Simulation summary

Compound & Symmetry & Case & Theory & Remark & Result \\
\hline
Br3HgRb & Pm-3m & - & PET-OMAD-S (machine-learned potential) & - & wavenumber of the lowest-lying optical phonon at the Brillouin zone centre (negative if imaginary) 19.21 cm^-1 \\
In2NiPd & Pmm2 & (001) in-plane biaxial strain of -1% & r2SCAN+rVV10 & - & near-Fermi-level density of states (DOS, window half-width ≈ 0.4 eV) 0.376 states/eV per atom; E_strained − E_unstrained 2.167 meV per atom; mean in-plane stress σ∥ (positive = tensile) -2.196 GPa \\
AgAuGa2Te8 & P-1 & - & r²SCAN & doubtful: it includes the strain energy of another functional's geometry & formation enthalpy -0.1 eV/atom \\
MgNiGaO4 & Imma & +1% biaxial strain in the (100) plane & GGA-PBEsol & - & near-Fermi-level density of states (DOS, window half-width ≈ 0.4 eV) 0.250 states/eV per atom; spin polarisation in the vicinity of the Fermi level 61.02 %; maximum local spin moment 0.728 μB; E_strained − E_unstrained 1.947 meV per atom; mean in-plane stress σ∥ (positive = tensile) 3.404 GPa \\
Ni2CoGaO6 & R3 & +1% biaxial strain in the (0001) plane & r²SCAN & - & maximum local spin moment 1.449 μB; E_strained − E_unstrained 2.227 meV per atom; mean in-plane stress σ∥ (positive = tensile) 4.210 GPa \\
CsICl6 & R-3 & -1.5% biaxial strain in the (0001) plane & HSE & - & lattice parameter a 9.997 Å; unit cell dimension c 9.194 Å; mass density 2.958 g/cm³; average nearest-neighbour interatomic distance 2.625 Å; shortest Cl–X distance (X in the first shell) 2.469 Å; longest Cl bond length in the first coordination shell 2.469 Å \\
Bi2CuU & P4/nmm & - & r²SCAN & not the ground state & formation enthalpy -0.1 eV/atom \\
ordered SrHf0.5Zr0.5Sb2 & P2/m & - & GGA-PBEsol & - & near-Fermi-level density of states (DOS, window half-width ≈ 0.2 eV) 0.219 states/eV per atom \\
Rb4HfS4 & I-42m & at 2 GPa & PET-OMat-S (machine-learned potential) & - & V/N 37 A^3/atom \\
CrAuSe4 & P2/m & spins 120° spiral & HSE & - & net spin moment 0.0 μB/atom \\
Al5Cu4Ni & P4/mmm & - & HSE & - & calculated E_gap 0.0 eV \\
L21 AlRu2Ti & - & - & RPA@r2SCAN & - & formation enthalpy -0.7 eV/atom \\